DFT results

Compound, System, Method, Remark, Result
hydrogenated amorphous silicon carbonitride (SiCN:H) with 21% H (modelled as Si46N32C26H28), "one NH3 molecule, at one cell's bottleneck, in a ring of 11 Si, 5 C and 6 N atoms, centred 1.79 Å from the nearest atom of the undisturbed glass, closest contact H to N 1.85 Å", r²SCAN on r²SCAN+rVV10 geometries, "not checked against measurements; the glass is a bond-switching model; for the intact gas, which may also react with the glass", "barrier to permeation (highest point of the easiest path through the glass, relative to the free gas) 0.67 eV"
organosilicate glass (SiCOH) with one methyl group to each Si (modelled as Si22C22O33H66), "one HF molecule, at one cell's bottleneck, centred 1.2 Å from the nearest atom of the undisturbed glass, closest contact H to O 1.58 Å", r²SCAN on r²SCAN+rVV10 geometries, "not checked against measurements; the glass is a bond-switching model; one of the path's saddles is unconfirmed, so the barrier may be too low; a lower path may be missing", "barrier to permeation (highest point of the easiest path through the glass, relative to the free gas) -0.11 eV; barrier to diffusion (highest point of the easiest path through the glass, relative to the lowest site) 0.33 eV"
amorphous Si₄₂C₁₀O₆₄ cell representing H-free SiOC with 9 at.% C, "one CO2 molecule, bottleneck of one simulation cell, ring of 10 Si + 1 C + 9 O, centred 2.43 Å from the closest atom of the pristine glass, closest contact C···O 2.52 Å", r²SCAN+rVV10, "not checked against measurements; the glass is a bond-switching model; for the intact gas, which may also react with the glass", "barrier to permeation (highest point of the easiest path through the glass, relative to the free gas) 0.35 eV; barrier to diffusion (highest point of the easiest path through the glass, relative to the lowest site) 0.87 eV; zero-point correction to the barrier to permeation 0.04 eV"
amorphous sp²-bonded BN, "one He atom, at one cell's bottleneck, in a ring of 7 B and 7 N atoms, centred 1.7 Å from the nearest atom of the undisturbed glass, closest contact He to N 2.19 Å", PBE0-D3(BJ) on r²SCAN+rVV10 geometries, not checked against measurements; the glass is a bond-switching model, "barrier to permeation (highest point of the easiest path through the glass, relative to the free gas) 1.03 eV; barrier to diffusion (highest point of the easiest path through the glass, relative to the lowest site) 1.08 eV"